Calculated properties

r2SCAN meta-GGA run on monoclinic HfO₂, complex formed by Ta at the Hf position and N at the O position (TaHf–NO), at the O site with 4 Hf neighbors (average distance 2.20 Å), spin moment 0 μB in the 0 charge state and 1 μB in the -1 charge state (remark: this method missed its lab check) finished: transition level ε(1-/0) measured from the VBM = 4.30 eV, transition level ε(1-/0) measured down from the CBM = 0.28 eV
rev-vdW-DF2 run on a-SiO₂ surface at a coverage of 4.1 OH/nm², band of the bend of OH bonded to Si (mixed with the motion of the slab's own bonds; Si-O stretch of OH bonded to Si; the 2nd highest in wavenumber of 3 such; one mode per cell) at the reacting site before the step O-H* + Hf(NEtMe)4 → O-Hf(NEtMe)3* + HNEtMe, supercell cross-section 1.5 nm² (remark: not checked against measurements; one small patch, and a learned potential made the glass; less sure, as it couples to atoms that were held) finished: infrared band strength per cell for out-of-plane polarisation = 62 km/mol
DD-PBE0 on HSE06 geometries run on 2H-AlN, complex formed by Mg at the Al position and Ca at the Al position (MgAl–CaAl), charge 0, spin 1, about Cs symmetry, nucleus: Al with 4 N at 1.86 to 1.94 Å, 1.94 Å from the atom with the most spin (remark: the ground state is unsure; the isotropic part lacks core polarization) finished: isotropic ²⁷Al HFCC = -10.7 MHz, ²⁷Al dipolar hyperfine coupling b (A∥ = a_iso + 2b) = 0.48 MHz
r2SCAN-D4//ωB97X-D3(BJ) run on gas-phase ligand exchange Rh(hfac)(CO)2 + SiH(CH3)3 → RhH(CO)2 + Si(CH3)3(OC(CF3)(CHC(CF3)(O))), hfac: hexafluoroacetylacetonate (remark: not checked against measurements; the saddle lies below the separated products) finished: activation enthalpy at 298 K relative to the separated reactants on the singlet surface = 98.8 kJ/mol
LAK with a full core hole on r2SCAN geometries run on Ga-Zn-O in the amorphous phase (Ga:Zn at. ratio 1:5), O atom (neighbours Zn at 1.93 Å (which has 4 O), Zn at 1.96 Å (4 O), Zn at 1.99 Å (5 O), Zn at 2.10 Å (5 O)), defect-free, melt-quenched sample 3, broadened by 1 eV, energy scale aligned to the experimental peak of ZnO (remark: not checked against measurements; a learned potential made the glass) finished: O K-edge XAS peak cross-section (1st of 4 peaks) = 0.98 Mb, maximum cross-section σ_max of O K-edge absorption peak 2 of 4 = 0.85 Mb, maximum cross-section of the 3rd of 4 peaks in the O K-edge absorption spectrum = 0.66 Mb, O K-edge absorption cross section at the 4th of 4 peaks = 0.46 Mb
r2SCAN with half a core hole run on InGaZnO₄ in a low-density amorphous state at 5.24 g/cm³, O atom (neighbours Zn at 1.91 Å (which has 3 O), Ga at 1.91 Å (3 O), Zn at 1.92 Å (4 O), Zn at 2.11 Å (4 O); 2.74 Å from the defect) at an O vacancy (charge 0; the missing O was bonded to 1 In, 1 Ga and 1 Zn; nearest metals In at 1.4 Å, Ga at 1.4 Å, Zn at 2.6 Å, Zn at 3.4 Å and Zn at 3.5 Å), spectral broadening 1 eV, measured ZnO peak used as the energy calibration standard (remark: such values missed their lab check; a learned potential made the glass) finished: O K-edge absorption threshold (taken at a cross-section of 0.25 Mb) = 532.21 eV, O K-edge XAS centroid (528–548 eV) = 539.05 eV, photon energy of the 1st of 4 absorption maxima at the oxygen K edge = 534.9 eV, absorption peak position E_peak at the O K edge (peak 2 of 4) = 537.3 eV, E_peak (O K-edge absorption, peak 3 of 4) = 541.8 eV, O K-edge XANES peak energy (peak 4 of 4) = 544.9 eV
harmonic transition-state theory on rev-vdW-DF2 run on reaction Ir(MeCp)* → Ir(cyclo[C(CH2)CHCHCHCH])* + H* on Ir(100) (remark: this method missed its lab check on barriers; the barrier may be too low, as DFT didn't follow the whole path) finished: log10(k1/s⁻¹), forward step, T = 200 °C = 6.7, log10(k1/s⁻¹), forward step, T = 300 °C = 7.5, log10(k1/s⁻¹), forward step, T = 400 °C = 8.0
r2SCAN meta-GGA run on InAs (F-43m) with Ca on 6.25% of the In sites (1.1×10²¹ cm⁻³), periodic array of neutral dopants, at the undoped r2SCAN+rVV10 lattice, no spin-orbit coupling (remark: not checked against measurements) finished: Fermi level position below the valence band maximum of the undoped host at the same hole concentration with a jellium background = 0.280 eV
r2SCAN+rVV10 run on hydroxyl-covered (0001) face of alpha-Al₂O₃ with 15.3 bridged OH groups/nm², band of the O-H stretch of OH bonded to two Al (3 modes per cell) at the reacting site after the step O-H* + (O)2MoF4* → (O)3MoF3* + HF (earlier: MoF6 binds at O-H and loses F as HF, then the grafted group loses F as HF to another O-H), supercell cross-section 1.4 nm² (remark: the product may have lower forms) finished: mean bond length ⟨r⟩ of the stretching bonds = 0.961 Å, Cartesian interatomic force constant along the bond = 49.4 eV/Å²
harmonic transition-state theory on r2SCAN+rVV10//rev-vdW-DF2 run on surface reaction CH₂C(C)NH₂_ads → CHC(C)NH₂_ads + H_ads on CoSi₂(110), Co/Si termination (remark: the same calculation in rev-vdW-DF2 missed its lab check on barriers) finished: log10(k1/s⁻¹), forward step, T = 200 °C = 9.2, log10(k1/s⁻¹), forward step, T = 300 °C = 10.1, log10(k1/s⁻¹), forward step, T = 400 °C = 10.7, log10 of the reverse rate constant in s⁻¹ at 300 °C, per site at unit coverages = 9.3
r2SCAN meta-GGA run on CTa₂ [P-3m1], Ir diffusing by the vacancy mechanism, Ta sublattice, paired with V_Ta, rich limits at the elemental references or the onset of spontaneous vacancy formation, other compounds not considered (remark: this method missed its lab check; diffusion in real samples may be far faster) finished: Q with thermal equilibrium vacancies (Ta-rich limit) = 7.65 eV, Q with thermal equilibrium vacancies (C-rich limit) = 6.56 eV
DFT-LDA run on antiparallel bilayer of H-WTe2 on ZrS2 midway between AbC AcA and AbC BaB stacking, anion positions in capital letters, lowest plane first, strained to remove the lattice mismatch (remark: not checked against measurements; rough, as the gap is nearly or fully closed) finished: energy relative to AbC AcA stacking = 42.52 meV per unit cell, vertical separation between the closest atomic planes of neighboring layers = 3.150 Å, electrostatic potential difference (vacuum above minus vacuum below) = 606.4 mV
PBEsol on HSE06 geometries run on monoclinic O₂Zr, complex formed by an O monovacancy and Al at the Zr position (VO–AlZr), charge 0, spin 1/2, on the O site with 3 Zr at a mean 2.09 Å, about C1 symmetry, nucleus: Zr with 7 O at 2.07 to 2.29 Å, 3.4 Å from the atom with the most spin (remark: hardly checked against measurements for such a metal; much of the isotropic part may be the PAW potential's error; the isotropic part is numerically unsure by about 3 MHz; the orbital term is left out, and may be large; the isotropic part lacks core polarization) finished: ⁹¹Zr isotropic hyperfine coupling constant = -10.2 MHz
r2SCAN meta-GGA run on amorphous Ga-Zn oxide (Ga:Zn = 1:1), 90 O atoms, defect-free, quenched sample 3 (remark: not checked against measurements; a learned potential made the glass) finished: initial-state contribution to the oxygen 1s binding-energy shift, averaged over the 31 sites bonded to 2 gallium and 1 zinc atoms and referenced to the average of all oxygen sites = -0.09 eV, initial-state contribution to the oxygen 1s binding-energy shift, averaged over the 11 sites bonded to 2 gallium and 2 zinc atoms and referenced to the average of all oxygen sites = 0.31 eV, mean O 1s core-level binding-energy shift in the initial-state approximation for the 8 sites bonded to 3 Ga, with respect to the mean of all O sites = 0.51 eV, initial-state contribution to the oxygen 1s binding-energy shift, averaged over the 4 sites bonded to 3 gallium and 1 zinc atoms and referenced to the average of all oxygen sites = 0.49 eV, initial-state contribution to the oxygen 1s binding-energy shift, averaged over the 22 sites bonded to 1 gallium and 2 zinc atoms and referenced to the average of all oxygen sites = -0.35 eV, initial-state contribution to the oxygen 1s binding-energy shift, averaged over the 10 sites bonded to 1 gallium and 3 zinc atoms and referenced to the average of all oxygen sites = 0.22 eV
PBE0-D3(BJ)/SMD//B3LYP-D4 run on breaking of the Si-O bond in a cluster model of SiO₂, Si(OSiH₃)₃-OH, on reaction with NH₂O⁻ in the aqueous phase, extra explicit waters: 3, etchant: 1 M, mechanism: associative (remark: this method missed its lab check) finished: Gibbs energy change ΔG for forming the prereaction complex from the separated reactants at 25 °C = -29.8 kJ/mol, ΔG‡(TS1) vs. separated reactants (Si–O formation + H transfer, 25 °C) = 19.5 kJ/mol, ΔG(separated reactants → intermediate adduct) at 25 °C = 0.8 kJ/mol, ΔG‡(TS2) with respect to the separated reactants for Si–O bond scission at 25 °C = 68.9 kJ/mol, relative free energy of the product complex (PC) at 25 °C, with the sum of the isolated reactants set to zero = 40.4 kJ/mol
HSE06 on r2SCAN geometries run on amorphous oxide with a metal composition of In:Ga:Zn = 10:1:1, O atom (neighbours In at 2.14 Å (which has 5 O), In at 2.15 Å (5 O), In at 2.26 Å (6 O), In at 2.40 Å (5 O); 2.37 Å from the defect) at an O vacancy (charge +2; the missing O was bonded to 4 In; nearest metals In at 2.1 Å, In at 2.2 Å, In at 2.5 Å, In at 2.6 Å and Zn at 3.4 Å) (remark: such values missed their lab check; a learned potential made the glass) finished: C_Q(¹⁷O) = 4.45 MHz, η (EFG) = 0.19
r2SCAN meta-GGA run on Ge_i in a-SiBCN:H (8% H), charge state +4, EF at midgap, averaged over the lowest-energy site of each cell (remark: not checked against measurements; the glass is a bond-switching model; the guest binds to a flaw of the glass in some cells; charge or spin leaves the guest in some cells; the glass settled further in some cells) finished: solution energy with respect to elemental bulk Ge = 5.22 eV, solution energy referenced to the isolated Ge atom = 1.34 eV
CCSD(T)//ωB97X-D3(BJ) run on gas-phase formation of TiCl₂I₂ and HCl from TiCl₃I and HI by protonolysis (remark: the same calculation in ωB97M-V missed its lab check on activation energies; its basis overbinds saddles with such heavy atoms, so the barrier is probably too low) finished: activation enthalpy at 298 K relative to the separated reactants on the singlet surface = 63.5 kJ/mol
r2SCAN+rVV10 run on free-standing Hf₀.₅Zr₀.₅O₂ slab (parent phase: monoclinic P21/c, orientation: (-111), cation layers: 6), alternating Hf/Zr cation planes, unpassivated, 1 Mg_Hf + 1 V_O per 44 Å² surface cell, dopants in the subsurface (second) cation layer (remark: not checked against measurements; includes a move of the O vacancy to the surface; the k-mesh can miss a band edge) finished: E_vac − E_VBM at the surface closest to the dopants = 6.11 eV, ionization energy (IE) on the side opposite the dopants = 6.83 eV, χ (dopant-side surface) = 2.22 eV, electron affinity (EA) at the face farther from the dopants = 2.94 eV, calculated electronic band gap (counting any surface states) = 3.89 eV
r2SCAN + transition-state theory run on oxygen vacancy in amorphous In–Ga–O (In:Ga = 1:2), S4 (180-atom structural model) (remark: a learned potential made the glass; not checked against measurements; corrected for the glass's own relaxation) finished: base-10 logarithm of the defect diffusivity in cm²/s at 100 °C in the +2 charge state = -17.0
PBEsol (partly with r2SCAN force constants) + T-matrix run on bixbyite In₂O₃, N at the O position (NO), net charge +3 e, 2 unpaired e⁻, N relaxed away from the ideal site (remark: not checked against measurements; the defect's scattering is probably a little low; a charged defect's resonance can depend on the cell's size; leaves out scattering by the defect's spin or reorientation; rough, as an atom is too loosely held to be harmonic) finished: lowest resonant phonon-scattering frequency, sharp or broad, from the scattering phase shifts = 1.3 THz
r2SCAN on r2SCAN+rVV10 geometries run on a free-standing (001) film of 6 cation layers cut from antipolar orthorhombic (Pbca) HfO2, indexed on a 10.0 × 5.2 × 5.0 Å cell, bare, doped with 2 La for Hf and 1 O vacancy per 52 Å² cell, dopants in the outermost cation layer (remark: the same calculation in r2SCAN+rVV10 missed its lab check) finished: La segregation energy with respect to the middle of the slab (negative values favour segregation) = -1.191 eV per La
ωB97M-V//ωB97X-D3(BJ) run on the gas-phase dissociation ScEt2(OH) → ScEt2 + OH (remark: not checked against measurements) finished: D_0 = 5.68 eV
rev-vdW-DF2//r2SCAN+rVV10 run on H-covered Ge(110) with one adatom bound to each topmost Ge, etch step (*Ge)(*GeH)Ge(OH)2 + HF(g) → (*Ge)GeF(OH)2 + *GeH2 (HF breaking the Ge-Ge chain bond; once the site has reacted with 1 H2O), supercell cross-section 1.36 nm² (remark: not checked against measurements) finished: energy of adsorption before reaction (negative = favourable) = -0.58 eV, reaction energy ΔEr (product relative to isolated reactants) = 0.33 eV, reaction energy from separated reactants to product at the most favorable site found = 0.02 eV